## AgSeO3 in Pnma, #62
r²SCAN results
calculated band gap: 0.28 eV

## Ca4CoO5 in C2/m
r²SCAN+U+rVV10 results
calculated band gap: 3.25 eV

## Cr2Pt5Al in Cmmm, #65
GGA-PBE results
calculated band gap: 0.00 eV

## CdHfBr6 in R3, #146
HSE06+D3 results
calculated band gap: 4.02 eV

## Cs4SnF6 in Cm, #8
rVV10 results
calculated band gap: 3.24 eV

## Li2FeVO4 in Cm, #8
r²SCAN results
calculated band gap: 0.54 eV

## Ca2H(BH4)3 in Pm, #6
HSE results
calculated band gap: 4.77 eV

## ThZrO4 in P2/c, #13
DD-r²SCANH with spin-orbit coupling results
calculated band gap: 6.83 eV